bare monoclinic ZrO2(001), ordered monolayer of the carboxylic acid C13H26O2 (R-COOH → RCOO* + H*, R = dodecyl, H* on a surface anion); optB88-vdW on rev-vdW-DF2 geometries (remark: this kind of calculation missed its lab check; at one density or more, includes a rearrangement of the surface); surface coverage giving the lowest energy per molecule, out of 2.48 and 3.73 3.73 molecules/nm²
bare Al(111), ordered monolayer of the thiol C4H10S (R-SH → RS* + ½ H2, R = butyl); BEEF-vdW on rev-vdW-DF2 geometries (remark: this kind of calculation missed its lab check); energetically most favorable coverage on a per-molecule basis (out of 3.63, 4.15 and 4.84) 3.63 molecules/nm²
clean rutile TiO2 (110) surface, ordered monolayer of the thiol C7H8S (R-SH → RS* + H*, R = benzyl, H* on a surface anion); rev-vdW-DF2 (remark: this kind of calculation missed its lab check; sensitive to the slab's thickness; at one density or more, not every molecule is bonded to the surface; at one density or more, protons moved, so the layer isn't quite the equation's product); energetically most favorable coverage on a per-molecule basis (out of 2.61, 3.49 and 5.23) 3.49 molecules/nm²
unpassivated θ-TaN(0001), Ta-terminated, ordered monolayer of the amine C6H7N (R-NH2 → RNH2*, R = phenyl); BEEF-vdW on rev-vdW-DF2 geometries (remark: this kind of calculation missed its lab check; at one density or more, a ring has leant over, and binds through its carbons); energetically most favorable coverage on a per-molecule basis (out of 3.36, 3.84 and 4.48) 3.36 molecules/nm²
bare CoSi2(111), ending in a Si-Co-Si trilayer, ordered monolayer of the phosphonic acid C6H7O3P (R-PO(OH)2 → RPO3H* + ½ H2, R = phenyl); r2SCAN+rVV10 on rev-vdW-DF2 geometries (remark: this kind of calculation missed its lab check; at one density or more, a proton has passed between the heads, so the equation gives their average form; at one density or more, includes a rearrangement of the surface); surface coverage giving the lowest energy per molecule, out of 3.28 and 4.1 4.10 molecules/nm²
clean rutile SnO2 (110) surface, ordered monolayer of the thiol C6HF5S (R-SH → RS* + H*, R = pentafluorophenyl, H* on a surface anion); optB88-vdW on rev-vdW-DF2 geometries (remark: this kind of calculation missed its lab check; sensitive to the slab's thickness); energetically most favorable coverage on a per-molecule basis (out of 1.86, 2.33 and 3.11) 1.86 molecules/nm²
unfunctionalized ZrN(100), ordered monolayer of the phosphonic acid C12H27O3P (R-PO(OH)2 → RPO3H* + ½ H2, R = dodecyl); optB88-vdW on rev-vdW-DF2 geometries (remark: this kind of calculation missed its lab check); energetically most favorable coverage on a per-molecule basis (out of 3.18, 3.82 and 4.77) 3.82 molecules/nm²
bare (001)-oriented monoclinic HfO2 surface, ordered monolayer of the thiol C7H8S (R-SH → RS* + H*, R = benzyl, H* on a surface anion); BEEF-vdW on rev-vdW-DF2 geometries (remark: this kind of calculation missed its lab check; at one density or more, includes a rearrangement of the surface); surface coverage giving the lowest energy per molecule, out of 2.53 and 3.79 2.53 molecules/nm²
alpha-phase Al2O3 with a clean exposed (1-102) plane, ordered monolayer of the amine C8H19N (R-NH2 → RNH2*, R = octyl); optB88-vdW on rev-vdW-DF2 geometries (remark: this kind of calculation missed its lab check); surface coverage giving the lowest energy per molecule, out of 2.74 and 4.11 4.11 molecules/nm²
bare w-ZnO(10-10), ordered monolayer of the sulfonic acid C4H10O3S (R-SO3H → RSO3* + H*, R = butyl, H* on a surface anion); optB88-vdW on rev-vdW-DF2 geometries (remark: this kind of calculation missed its lab check); energetically most favorable coverage on a per-molecule basis (out of 2.39, 2.98 and 3.98) 2.98 molecules/nm²